formula; space group; case; theory; result
Zr₂ScLuO₇; Imma; -; MACE-MPA-0 (machine-learned potential); "shear modulus (Hill average) 80.19 GPa; Young's modulus (Hill average) 206.8 GPa"
ordered Sn₀.₁₂₅Si₀.₈₇₅; P4̄m2; constrained to the GeSi₇ lattice; r2SCAN; "shear modulus (Hill average) 61.62 GPa; Young's modulus (Hill average) 156.4 GPa; elastic constant C11 204.6 GPa; elastic constant C12 52.11 GPa; elastic constant C13 82.49 GPa"
AlCu₂Ta; P4mm; -; PET-OMat-S (machine-learned potential); "shear modulus (Hill average) 55.54 GPa; Young's modulus (Hill average) 147.8 GPa; elastic constant C11 215.6 GPa; elastic constant C12 102.6 GPa; elastic constant C13 133.4 GPa; elastic constant C33 151.3 GPa"
Ga₂InSb₃; P3m1; -; PET-OMAD-S (machine-learned potential); "shear modulus (Hill average) 22.88 GPa; Young's modulus (Hill average) 58.62 GPa; elastic constant C11 79.29 GPa; elastic constant C12 28.35 GPa; elastic constant C13 24.30 GPa; elastic constant C33 89.13 GPa"
Al₉WTa₂; Fmmm; -; MACE-MPA-0 (machine-learned potential); "shear modulus (Hill average) 104.1 GPa; Young's modulus (Hill average) 257.1 GPa; Poisson's ratio (Hill average) 0.235; longitudinal speed of sound in a polycrystal 6.416 km/s; transverse speed of sound in a polycrystal 3.778 km/s; elastic Debye temperature 505.9 K"
AlTlPAs; Pmm2; -; BLYP; "shear modulus (Hill average) 28.78 GPa; Young's modulus (Hill average) 71.69 GPa; Poisson's ratio (Hill average) 0.245; longitudinal speed of sound in a polycrystal 4.109 km/s; transverse speed of sound in a polycrystal 2.387 km/s; elastic Debye temperature 260.6 K"
Rh₂FeMn; P4/mmm; -; MACE-MPA-0 (machine-learned potential); "shear modulus (Hill average) 64.76 GPa; Young's modulus (Hill average) 174.5 GPa; highest zone-centre vibration of the computed cell 243.6 cm⁻¹; Poisson's ratio (Hill average) 0.347; longitudinal speed of sound in a polycrystal 5.416 km/s; transverse speed of sound in a polycrystal 2.621 km/s"
Al₂AgCo; P4/mmm; -; PET-OMat-S (machine-learned potential); "shear modulus (Hill average) 49.76 GPa; Young's modulus (Hill average) 130.6 GPa; elastic constant C11 187.9 GPa; elastic constant C12 91.44 GPa; elastic constant C13 97.04 GPa; elastic constant C33 124.2 GPa"
SnAl₂BaO₆; P4/mmm; -; MACE-MPA-0 (machine-learned potential); "shear modulus (Hill average) 36.84 GPa; Young's modulus (Hill average) 102.8 GPa; elastic constant C11 193.7 GPa; elastic constant C12 177.7 GPa; elastic constant C13 112.8 GPa; elastic constant C33 280.0 GPa"
CaSi₂; P4₃32; constrained to the SrSi₂ lattice; PET-OMat-S (machine-learned potential); "shear modulus (Hill average) 14.66 GPa; Young's modulus (Hill average) 39.47 GPa; elastic constant C11 52.61 GPa; elastic constant C12 37.85 GPa; elastic constant C44 23.14 GPa; Poisson's ratio (Hill average) 0.346"
Ni₂CdSi; P6₃/mmc; -; SevenNet-l3i5 (machine-learned potential); "shear modulus (Hill average) 49.07 GPa; Young's modulus (Hill average) 128.7 GPa; elastic constant C11 203.3 GPa; elastic constant C12 97.27 GPa; elastic constant C13 84.38 GPa; elastic constant C33 125.4 GPa"
Ba2TiPbO6; P4/mmm; -; MACE-MPA-0 (machine-learned potential); "shear modulus (Hill average) 69.61 GPa; Young's modulus (Hill average) 175.7 GPa; elastic constant C11 218.3 GPa; elastic constant C12 74.50 GPa; elastic constant C13 74.48 GPa; elastic constant C33 225.0 GPa"
Y₂GeSiO₇; Cm; -; SevenNet-l3i5 (machine-learned potential); "shear modulus (Hill average) 50.78 GPa; Young's modulus (Hill average) 134.6 GPa; Poisson's ratio (Hill average) 0.326; longitudinal speed of sound in a polycrystal 6.825 km/s; transverse speed of sound in a polycrystal 3.470 km/s; elastic Debye temperature 480.6 K"
chalcopyrite ZnSiAs2; I-42d; -; PET-OMat-S (machine-learned potential); "shear modulus (Hill average) 44.34 GPa; Young's modulus (Hill average) 108.9 GPa; elastic constant C11 108.9 GPa; elastic constant C12 44.77 GPa; elastic constant C13 47.30 GPa; elastic constant C33 104.8 GPa"
Nb₃Si₄C₅Ge₂; Cm; -; MACE-MPA-0 (machine-learned potential); "shear modulus (Hill average) 69.16 GPa; Young's modulus (Hill average) 175.3 GPa; Poisson's ratio (Hill average) 0.267; longitudinal speed of sound in a polycrystal 6.250 km/s; transverse speed of sound in a polycrystal 3.521 km/s; elastic Debye temperature 500.1 K"
NbZrO₄; P4̄m2; -; SevenNet-0 (machine-learned potential); "shear modulus (Hill average) 45.73 GPa; Young's modulus (Hill average) 123.5 GPa; elastic constant C11 261.2 GPa; elastic constant C12 184.1 GPa; elastic constant C13 60.00 GPa; elastic constant C33 182.5 GPa"